[DD-RSH-CAM with spin-orbit coupling] Na8P2Se (Immm): calculated band gap Eg = 1.58 eV
[DFT (PBE)] β′-RuNb: calculated band gap Eg = 0.00 eV
[DFT (r2SCAN)] full-Heusler Rh₂MnTi, no spin: calculated band gap Eg = 0.00 eV
[DFT (r2SCAN)] trigonal CoFe₂Mn₃ (P3m1): calculated band gap Eg = 0.00 eV
[DFT (PBEsol)] rhombohedral BaTiO3 (R3m): calculated band gap Eg = 2.32 eV; vs expt.: BaTiO3 (P4mm): band gap 3.2 eV (undoped)
[an optimally tuned hybrid with spin-orbit coupling] PbBrF (P4/nmm): calculated band gap Eg = 3.93 eV
[DFT (r2SCAN)] Ho5Tl3 (C2/m), no spin (remark: 4f levels left out): calculated band gap Eg = 0.00 eV
[hybrid DFT (HSE06)] rhombohedral Zn₆Ag₂Pt₉Ba₂ (R-3m): calculated band gap Eg = 0.00 eV
[hybrid DFT (HSE06)] Tl2HfF6 (P-3m1): calculated band gap Eg = 6.15 eV
[hybrid DFT (HSE06)] monoclinic Sn₂PbRa₂S₅ (Pc): calculated band gap Eg = 2.03 eV
[hybrid DFT (HSE06)] monoclinic Hf₂N₂Te (C2/c): calculated band gap Eg = 1.96 eV
[DFT (r2SCAN)] Cs2LiScBr6 (R-3m): calculated band gap Eg = 3.47 eV
[hybrid DFT (HSE06)] orthorhombic TiKF₄ (Cmcm): calculated band gap Eg = 3.45 eV
[hybrid DFT (HSE06)] orthorhombic Ba₃P₄ (Fdd2): calculated band gap Eg = 1.11 eV
[hybrid DFT (HSE06)] triclinic NbI₅ (niobium(V) iodide) (P-1): calculated band gap Eg = 1.39 eV; vs expt.: NbI5 (phase not stated): band gap 1.0 eV
[hybrid DFT (HSE06)] monoclinic PdBrCl (C2/m): calculated band gap Eg = 2.02 eV